Calculated properties

Compound  Case  Theory  Remark  Result
gas-phase reaction Fe(CO)4(NH3) → Fe(CO)4 + NH3  -  CCSD(T)//PBE0-D3(BJ)  a ground state's spin is unsure; the program warned about an electronic state; a large T1 diagnostic  BDE_298 130.2 kJ/mol
gas-phase reaction AlCl2(dmp) → AlCl2 + dmp  dmp: 3-dimethylaminopropyl  ωB97M-V//PBE0-D3(BJ)  not checked against measurements  BDE_298 476.2 kJ/mol; reaction free energy at 298 K and 1 bar 410 kJ/mol; reaction free energy at 500 K and 1 bar 365 kJ/mol; reaction free energy at 700 K and 1 bar 321 kJ/mol
the gas-phase reaction Y(iBu)3 → Y(iBu)2 + iBu  -  PBE0-D3(BJ)  not checked against measurements  BDE_298 276.8 kJ/mol; reaction entropy at 298 K and 1 bar 212 J/(mol K)
the gas-phase reaction Ge(NMe2)3(OH) → Ge(NMe2)3 + OH  -  r2SCAN-D4//PBE0-D3(BJ)  not checked against measurements  BDE_298 396.9 kJ/mol
gas-phase reaction NbI2 → NbI + I  -  PBE0-D3(BJ)  not checked against measurements  BDE_298 337.0 kJ/mol; reaction entropy at 298 K and 1 bar 114 J/(mol K)
the gas-phase reaction MoF2Cl3 → MoFCl3 + F  -  ωB97M-V//PBE0-D3(BJ)  -  BDE_298 333.1 kJ/mol; reaction free energy at 298 K and 1 bar 289 kJ/mol; reaction free energy at 500 K and 1 bar 260 kJ/mol; reaction free energy at 700 K and 1 bar 232 kJ/mol
gas-phase reaction SiI(NMe2)3 → Si(NMe2)3 + I  -  ωB97M-V//PBE0-D3(BJ)  -  BDE_298 343.7 kJ/mol; reaction free energy at 298 K and 1 bar 299 kJ/mol; reaction free energy at 500 K and 1 bar 269 kJ/mol; reaction free energy at 700 K and 1 bar 239 kJ/mol
the gas-phase reaction RhCp(CO)(N2) → RhCp(N2) + CO  -  PBE0-D3(BJ)  not checked against measurements  BDE_298 222.5 kJ/mol; reaction entropy at 298 K and 1 bar 171 J/(mol K)
the gas-phase reaction Rh(allyl)(cod) → Rh(allyl) + cod  cod: 1,5-cyclooctadiene  PBE0-D3(BJ)  not checked against measurements  BDE_298 292.2 kJ/mol; reaction entropy at 298 K and 1 bar 199 J/(mol K)
the gas-phase reaction MgCp(NH2) → MgCp + NH2  -  ωB97M-V//PBE0-D3(BJ)  not checked against measurements  BDE_298 358.5 kJ/mol; reaction free energy at 298 K and 1 bar 323 kJ/mol; reaction free energy at 500 K and 1 bar 298 kJ/mol; reaction free energy at 700 K and 1 bar 273 kJ/mol
gas-phase reaction TeH(tBu) → TeH + tBu  -  PBE0-D3(BJ)  spin-orbit coupling is treated only roughly  BDE_298 187.6 kJ/mol; reaction entropy at 298 K and 1 bar 165 J/(mol K)
the gas-phase reaction Ti(NMe2)4(thf) → Ti(NMe2)4 + THF  thf: tetrahydrofuran  ωB97M-V//PBE0-D3(BJ)  not checked against measurements; a ligand is only loosely held  BDE_298 21.5 kJ/mol; reaction free energy at 298 K and 1 bar -27 kJ/mol; reaction free energy at 500 K and 1 bar -63 kJ/mol; reaction free energy at 700 K and 1 bar -99 kJ/mol